First-principles data

Rh(CF3C(O)CC(CF3)O)* → Rh* + CF3C(O)CC(CF3)O* on Rh(111) | rev-vdW-DF2 | Rh-O distance in the transition state (breaking bond): 2.33 Å | magnitude of the transition state's imaginary frequency (rigid slab): 37 cm-1 | net Bader charge on the adsorbate in the transition state: -0.73 e | zero-point correction to the forward barrier: 0.01 eV